Computed values

CH$_3$C(CH$_2$)CH$_2$ on Al/Ru-terminated RuAl(110)
functional: RPBE//rev-vdW-DF2
remark: the same calculation in rev-vdW-DF2 missed its lab check
formation energy (against CH4(g) and H2(g)): 3.68 eV

PF$_3$-precovered Ru(0001) (2.9 PF$_3$ per nm²) with adsorbed CH$_2$CH$_2$OH, slab cell with a surface area of 1.02 nm²
functional: optB88-vdW//rev-vdW-DF2
remark: the same calculation in rev-vdW-DF2 missed its lab check on clean surfaces
formation energy (against CH4(g), H2O(g) and H2(g)): 1.04 eV
change in adsorption energy from the clean surface (positive if weaker): -0.18 eV

Ga vacancy near the interface of Si$_3$N$_4$ on polar Al$_{0.25}$Ga$_{0.75}$N, 5.8 Å into the Al0.25Ga0.75N from interface 1, the metal face, (0001), of Al0.25Ga0.75N against Si3N4, at a site bonded to 4 N, Fermi level at the VBM of Al0.25Ga0.75N, against α-Ga
functional: DFT (r2SCAN)
remark: one site in one model; the defect moves or rebonds away from this site; not checked against measurements
formation energy (charge +3): 6.08 eV
formation energy (charge +2): 6.69 eV

O vacancy in the interfacial region between an amorphous Al$_2$O$_3$ film and the SnO(001) substrate, in a-Al$_2$O$_3$, 0.8 Å from interface 2, site bonded to 2 Al, E$_F$ at the SnO VBM, referenced to molecular O$_2$
functional: r²SCAN+rVV10
remark: one site in one model; includes a wider rearrangement of the stack; not converged with the cell's size; a lower structure may be missing; not checked against measurements
formation energy (charge +2): 6.59 eV